Na<sub>4</sub>HCl<sub>3</sub> (Pm-3m, #221) by PET-OMAD-S (machine-learned potential) (remark: doubtful: the cell and its end members may not have kept one structure) => enthalpy of mixing ΔH<sub>mix</sub> from the Fm-3m end members NaCl and NaH 38.05 meV per atom